Computed values

TASK run on an O vacancy with added Cl near the interface of nitrided SiO2 on the polar faces of 4H-SiC, 0.9 Å into the amorphous SiO2 from interface 1, the Si face, (0001), of 4H-SiC against nitrided SiO2 (remark: one site in one model; the same calculation in HSE06 missed its lab check) finished: transition level above valence band of 4H-SiC (+1/0) = 2.33 eV